O2Ta, isolated sheet
functional: DFT (LDA)
work function Φ: 7.1 eV

C, isolated sheet, ε_biax = +3.2% in plane
functional: SCAN
remark: doubtful
work function Φ: 4.5 eV